First-principles data

MFM capacitor at V = 0 (film: Pca21 Hf₀.₅Zr₀.₅O₂ (111), both electrodes: Ru (0001)), 6 cation planes thick, ordered alloy, hcp Ru strained to fit the film, abrupt single-domain model, polarization counted from cubic fluorite, with 1/2 O removed and 1/2 N added for each outermost cation at its top interface, polarized toward the top interface
functional: TASK on r2SCAN+rVV10 geometries
remark: not checked against measurements
ΔΦ_Bn (top interface, vs. stoichiometric interface): -0.46 eV

surface reaction Mo(NH₃)Cl₃(ads) → MoCl₃(ads) + NH₃(ads) on Mo/N-terminated β-Mo₂N(001)
functional: harmonic transition-state theory on optB88-vdW//rev-vdW-DF2
remark: the same calculation in rev-vdW-DF2 missed its lab check on barriers; the barrier may be far too high, as the path may not begin at the reactant's lowest pose
200 °C forward rate constant, log10(k/s⁻¹): 4.2
300 °C forward rate constant, log10(k/s⁻¹): 5.6
400 °C forward rate constant, log10(k/s⁻¹): 6.7

a-In–Ga–Zn–O with cation ratio In:Ga:Zn = 10:1:1, O atom (bonded to 2 In and 2 Zn; 3.14 Å from the defect) at an O vacancy holding two H (charge 0; as two H on metals; the missing O was bonded to 2 In, 1 Ga and 1 Zn; nearest metals Ga at 2.2 Å, Zn at 2.2 Å, In at 2.2 Å, In at 2.3 Å and In at 3.6 Å)
functional: DFT-r2SCAN
remark: such values missed their lab check; a learned potential made the glass
electric quadrupole coupling constant C_Q of the O-17 nucleus: 2.92 MHz
asymmetry parameter of the nuclear quadrupole interaction: 0.46

4H-silicon carbide, carbon self-interstitial, 4H polytype, charge -1, Cs symmetry, local vibrational mode: the 2nd highest of 4
functional: DFT-r2SCAN
harmonic vibrational frequency shift on substituting ¹³C for the defect's ¹²C: -32.6 1/cm

monoclinic ZrO2 [P21/c], C migration by the interstitial mechanism, path: the lowest for long-range travel within one plane, charge -2
functional: DFT-r2SCAN
remark: energies and stresses disagree on it; not checked against measurements
activation volume for migration (positive when the barrier increases with pressure): -0.4 Å^3

homogeneous gas reaction in which Zn(CH₃)₂ and AlCl₃ swap ligands to yield Zn(CH₃)Cl and Al(CH₃)Cl₂
functional: ωB97X-D3(BJ)
R_Zn–C (reacting bond in reactant 1): 1.94 Å
Mayer bond order of the reacting Zn-C bond in the first reactant: 1.01
atomic charge of Zn in the first reactant from Hirshfeld population analysis: 0.48 e
internuclear distance of the reacting Al–Cl bond in the second reactant: 2.07 Å
second-reactant Mayer bond order for the Al–Cl bond that undergoes reaction: 1.27
Hirshfeld partial charge on the Al atom of the second reactant: 0.54 e

aluminum (Al) [Fm-3m, no. 225], cleavage through a sheet of Co on Al sites in the (111) plane, Co coverage 3.63 atoms nm⁻² or 1 per 4 primitive 1×1 cells, no net cell charge, cleavage through a 2.30 Å interlayer gap
functional: DFT-r2SCAN
remark: not checked against measurements
ideal work of separation to form two relaxed surfaces: 2.04 J/m2

a-In–Ga–Zn–O with cation ratio In:Ga:Zn = 1:3:6, O atom (bonded to 1 Ga and 3 Zn; 2.92 Å from the defect) at an O vacancy holding two H (charge 0; as two H on metals; the missing O was bonded to 1 Ga and 3 Zn; nearest metals Zn at 2.0 Å, Zn at 2.1 Å, Ga at 2.6 Å, Zn at 2.8 Å and Zn at 3.3 Å)
functional: HSE06 on r2SCAN geometries
remark: such values missed their lab check; a learned potential made the glass
electric quadrupole coupling constant C_Q of the O-17 nucleus: 3.75 MHz

Al(iBu)3 adsorbed on bare Cu(111), associative (non-dissociative) adsorption at 0.67 nm⁻²
functional: r2SCAN+rVV10
Bader charge on the adsorbate (net, positive for electron loss): 0.01 e
adsorbate-induced work function change: -0.44 eV

O adsorbed on clean Ru(10-10), coverage 6.5 nm⁻², reaction O(g) → O(surface), cell area 0.92 nm²
functional: RPBE//r2SCAN+rVV10
remark: r2SCAN+rVV10 missed its lab check; r2SCAN+rVV10's magnetism here may be an artefact
mean energy change of the reaction on going from zero to this coverage: -5.20 eV

cubic scandium oxide [Ia-3, no. 206], magnesium substituting for scandium, 24d Wyckoff site with 6 oxygen neighbors, average site–O distance 2.12 Å
functional: DFT-r2SCAN
Mg–O nearest-neighbour bond length for charge +1: 2.04 Å
distance of the Mg atom from the lattice site, charge +1: 0.21 Å
Mg–O nearest-neighbour bond length for charge 0: 1.98 Å
distance of the Mg atom from the lattice site, charge 0: 0.14 Å
Mg–O nearest-neighbour bond length for charge -1: 2.05 Å
distance of the Mg atom from the lattice site, charge -1: 0.03 Å

SrF2(111), reaction Sr* + 2 F* + pyridine(g) → Sr vacancy + SrF2(py)(g) (py = pyridine) at a top Sr atom (originally bonded to 7 F), 1.29 nm² cell
functional: r2SCAN+rVV10
remark: not checked against measurements
overall energy of reaction per atom etched: 5.84 eV